We ran r2SCAN+rVV10 on CaK₂Se₂ (space group P3̄m1) and found that its E_form is -1.56 eV/atom.